DFT results

Lu5Tc2O12 (C2/m) | DFT (r2SCAN) | nearest neighbours (Tc–O): 1.93 Å | nearest neighbours (Lu–O): 2.15 Å
Ru2InSn (Fm-3m, no. 225) | DFT (r2SCAN) | nearest neighbours (Ru–In): 2.77 Å | nearest neighbours (Ru–Sn): 2.77 Å